Computed values

crystal, symmetry, method, remark, magnetic moment per atom [μB/atom]
Ba9Y2Si6O24, "R-3, no. 148", r2SCAN+rVV10, -, 0.00
Dy2OsGa3, "P6_3/mmc, no. 194", DFT (r2SCAN), 4f moments left out, 0.00
Sr9Ag2Zn4O14, "C2/m, no. 12", hybrid DFT (HSE06), -, 0.00
Ca2VO3, "P-3m1, no. 164", hybrid DFT (HSE06), -, 0.00
CaAg2S2, "P-3m1, no. 164", DFT (r2SCAN), -, 0.00
Nb3MoO6, P1, r2SCAN+U, -, 0.00
silver gallium oxide (AgGaO2), "Pna2_1, no. 33", r2SCAN+rVV10, -, 0.00
Cs2HfS3, "Cmcm, no. 63", DFT (r2SCAN), -, 0.00
Zn3Te2S, Cc, r2SCAN+rVV10, -, 0.00
Ti4Co4Si7, I4/mmm, DFT (r2SCAN), -, 0.00
V3Te4, "C2/m, no. 12", r2SCAN+rVV10, the magnetic order is undecided, 0.00
Ti5Zn2Ga, "I4/mmm, no. 139", DFT (r2SCAN), the magnetic order is undecided, 0.29